Within LAK on r²SCAN geometries, an In atom (neighbours O at 1.99, 2.05, 2.10 and 2.14 Å; nearest metal In at 3.16 Å; 4.4 Å from the defect) at an O vacancy (charge +1; the missing O was bonded to 2 In and 2 Zn; nearest metals In at 2.2 Å, Zn at 2.4 Å, In at 2.5 Å, Zn at 2.6 Å and Ga at 3.7 Å) in amorphous InGaZnO4 of low density (5.24 g/cm³) (remark: not checked against measurements; a learned potential made the glass; the isotropic part lacks core polarization; this form is never the stable one in HSE06) is found to have a ¹¹⁵In Fermi contact hyperfine coupling of 68.6 MHz, a ¹¹⁵In hyperfine coupling tensor principal component (smallest in magnitude) of 66.0 MHz, a second-strongest principal hyperfine coupling to the indium-115 nucleus of 66.5 MHz and a largest-magnitude principal value of the ¹¹⁵In hyperfine tensor of 73.4 MHz.